{"compound": "aqueous cleavage of the Si-O bond of Si(OH)2-O in the ring Si(OH)2O(SiH2O) (a cluster model of strained SiO2) by water (helped by H3PO4)", "system": "associative pathway, 3 additional explicit waters, etchant concentration 1 mol/L", "method": "LC-ωPBE-D3(BJ)/SMD//B3LYP-D4", "remark": "this method missed its lab check", "Gibbs energy of activation at 25 °C taken as the largest increase from the reactants or any preceding minimum [kJ mol⁻¹]": 37.2, "log10 k (Eyring, per bond, k in s⁻¹, 25 °C, 1 M etchant)": 6.3}
{"compound": "clean Ru(0001)", "system": "reaction [C6H6N]* + AlMe3 → Me* + [C6H6N]AlMe2* (AlMe3 = trimethylaluminium) at a full inhibitor layer of aniline (bound by aniline → C6H6N* + ½ H2; 1.9 per nm²), supercell area of 1.57 nm²", "method": "r²SCAN+rVV10", "remark": "not checked against measurements", "reaction energy from the separated reactants to the adsorbed products [eV]": -1.34}
{"compound": "reaction 6 Al(CH3)3(g) + 1/2 [ScCl3]2(g) → Al3Sc(s) + 3 AlCl(g) + 18 CH3(g)", "method": "RPBE//rev-vdW-DF2", "remark": "this method missed its lab check, putting depositions too far uphill", "reaction energy (electronic) [eV]": 34.49, "Gibbs reaction energy at 200 °C, all gases at 1 bar each [eV]": 23.69, "Gibbs reaction energy at 300 °C, all gases at 1 bar each [eV]": 21.78, "Gibbs reaction energy at 400 °C, all gases at 1 bar each [eV]": 19.90}
{"compound": "InGaZnO4 (indium gallium zinc oxide)", "space_group": "P2/m, No. 10", "system": "manganese dopant on a gallium site (Mn(Ga)), Ga and Zn ordered in rows, charge 0, spin 2, about Cs symmetry, nucleus: In with 6 O at 2.14 to 2.25 Å, 3.63 Å from the atom with the most spin, mean of 2 alike", "method": "DD-PBE0 on HSE06 geometries", "remark": "the sign means little, as η is near 1", "¹¹⁵In nuclear quadrupole coupling constant [MHz]": -160}